Computed values

Sn adatom on free-standing monolayer SnS (puckered) / r2SCAN+rVV10 (remark: not checked against measurements) / formation energy when neutral (from α-Sn): 1.64 eV / formation energy when neutral (Sn-rich): 1.64 eV / formation energy when neutral (S-rich): 2.41 eV
amorphous Ga2O3, Ga atom (bonded to 5 O; 3.90 Å from the defect) at an O vacancy holding one H (charge -1; as H on metal; the missing O was bonded to 3 Ga; nearest metals Ga at 1.7 Å, Ga at 1.8 Å, Ga at 2.5 Å, Ga at 3.0 Å and Ga at 3.7 Å) / LAK on r2SCAN geometries (remark: such values missed their lab check; a learned potential made the glass; metals trap two of the electrons, and in HSE06 such forms are almost never as stable as charge +1) / quadrupole coupling C_Q of ⁷¹Ga: -11.3 MHz
amorphous SiO$_{2}$ bearing 4.1 OH groups per square nanometer, Mg atom (bonded to 6 C, and to 2 O of the surface) of intact adsorbed MgCp2, coverage 0.69 per nm² / PBEsol ΔSCF on r2SCAN+rVV10 geometries (remark: not checked against measurements; one small patch, and a learned potential made the glass; the surface is metastable, as it has a lower form; partly dissociated, with a bond stretched by over 18%) / core-level Mg 2p3/2 binding-energy shift (relative to Mg bonded to 10 C in gaseous MgCp2): -0.88 eV
theta-Al2O3 (C2/m), vacancy of Al next to a vacancy of O, charge 0, spin 1/2, on the Al site with 4 O at a mean 1.77 Å and the O site with 3 Al at a mean 1.83 Å, about Cs symmetry, nucleus: Al with 4 O at 1.73 to 1.80 Å, 3.37 Å from the atom with the most spin, mean of 2 alike / DD-PBE0 on HSE06 geometries / quadrupole coupling eQVzz/h of ²⁷Al: 7.87 MHz / net spin on the atom (in its Voronoi cell): 0.000 electrons
amorphous InGaZnO$_{4}$ with a low mass density of 4.75 g cm⁻³, O atom (bonded to 2 Ga and 1 Zn; 3.48 Å from the defect) at interstitial H (charge +1; as a hydroxyl; nearest metals Zn at 2.5 Å, In at 2.6 Å, Ga at 2.6 Å, Zn at 2.6 Å and Zn at 2.8 Å) / HSE06 on r2SCAN geometries (remark: such values missed their lab check; a learned potential made the glass; includes a lasting rearrangement of the glass; the sign means little, as η is near 1) / quadrupole coupling C_Q of ¹⁷O: -4.25 MHz
CH$_{2}$CH$_{2}$OH on Ru(0001) in the presence of preadsorbed EtCp (1.9 ligands/nm²), 1.59 nm² cell / rev-vdW-DF2 / shortest bond from adsorbate C to surface Ru: 2.17 Å / shortest bond from adsorbate H to surface Ru: 1.99 Å / shortest bond from adsorbate O to surface Ru: 2.27 Å / longest C-H bond length within the adsorbate: 1.15 Å / C-C bond length within the adsorbate: 1.52 Å / C-O bond length within the adsorbate: 1.46 Å
half-monolayer (2×1) phase of O in triply coordinated sites on Mo(110), Cl atom (bonded to 3 Mo of the surface; one of 2 alike) of reacted TiCl4 (split into Cl2Ti (on Mo and O) and 2 × Cl (on Mo)), coverage 0.89 per nm² / PBEsol ΔSCF on r2SCAN+rVV10 geometries (remark: not checked against measurements; other products may be lower) / core-level Cl 2p3/2 binding-energy shift (relative to Cl bonded to Ti in gaseous TiCl4, after adding the adsorbate-free surface's work function): -1.87 eV
NiGa5 (I4/mcm), r2SCAN structure / r2SCAN / mean Fermi velocity: 9.57 ×10⁵ m/s
orthorhombic Rh$_{2}$Si (Pnma, no. 62), r2SCAN structure, axes b < a < c / r2SCAN + Boltzmann transport with a constant mean free path (remark: not checked against measurements) / transverse orbital magnetoresistance Δρ/ρ (averaged over three axes, with field times mean free path at 100 T nm): 3.0 % / transverse orbital magnetoresistance Δρ/ρ (averaged over three axes, with field times mean free path at 1000 T nm): 69 % / longitudinal orbital magnetoresistance Δρ/ρ (averaged over three axes, with field times mean free path at 100 T nm): 1.3 % / longitudinal orbital magnetoresistance Δρ/ρ (averaged over three axes, with field times mean free path at 1000 T nm): 23 %
a-Si$_{3}$N$_{4}$ with 4.3 NH$_{2}$/nm² and 4.3 NH/nm², reaction [C5H7O2]* + Mo(NtBu)2(NMe2)2 → NMe2* + [C5H7O2]Mo(NtBu)2(NMe2) (Mo(NtBu)2(NMe2)2 = bis(tert-butylimido)bis(dimethylamido)molybdenum) at a full inhibitor layer of acetylacetone (enol) (bound by Hacac + NH2* → C5H7O2* + NH3; 3.4 per nm²), less one molecule per cell,, 1.16 nm² cell, gas at 10 Pa / transition-state theory on optB88-vdW//r2SCAN+rVV10 (remark: not checked against measurements; crowded by its periodic images; from a constrained structure, not a true saddle; its edge-sharing tetrahedra may be unusually reactive; one patch of a glass that a learned potential made; the slab has a lower form; with estimated vibrations) / log10 of the rate constant of the reaction from the adsorbed state in s⁻¹ (250 °C): -32.1
H$_{2}$* + I* → HI* + H* on Al$_{3}$Ta (110), Al-terminated surface / RPBE//rev-vdW-DF2 / activation barrier from the separately adsorbed reactants: 1.64 eV
dipolar dissociation (DD) channel e⁻ + TaCl$_{2}$(NH$_{2}$) → Cl⁻ + [TaCl(NH$_{2}$)]⁺ + e⁻ (gas phase) / ωB97M-V//ωB97X-D3(BJ) (remark: not checked against measurements; a ground state's spin is unsure; spin-contaminated) / thermochemical threshold energy at 0 K: 8.54 eV
wurtzite AlN:Si with 6.25% cation-site substitution and 2.08% of cation sites vacant for charge compensation, stress-free, one quasi-random Al44Si3N48 cell, uniform polarization reversal through the layered hexagonal structure / PBEsol (remark: not checked against measurements) / switching barrier: 186.7 meV per formula unit / energy of the reversed state relative to the start, with the dopants left in place: -0.2 meV per formula unit / spontaneous polarization (half the charge switched along c): 135.5 μC/cm²
cubic platinum (Fm$\bar{3}$m, no. 225), suspended 0.63 nm diameter [100]-oriented nanowire, 8 atoms per repeat / RPBE on rescaled PBEsol geometries (remark: not checked against measurements) / excess energy over the bulk crystal (0 K): 1.137 eV/atom / excess energy per nominal surface area (0 K): 1.82 J/m²
CH$_{2}$CCH$_{2}$ on the Si-terminated (111) surface of NiSi$_{2}$ / RPBE//rev-vdW-DF2 (remark: the same calculation in rev-vdW-DF2 missed its lab check on binding energies) / harmonic free energy of adsorption at 10 Pa (200 °C): 0.23 eV / harmonic free energy of adsorption at 10 Pa (300 °C): 0.51 eV / harmonic free energy of adsorption at 10 Pa (400 °C): 0.79 eV
3-layer stack of H-MoTe2 in AbA CaC AcA stacking, sites lettered from the bottom, anions in capitals / rev-vdW-DF2 (remark: not checked against measurements) / valence band maximum relative to the vacuum above: -4.994 eV / conduction band minimum relative to the vacuum above: -4.124 eV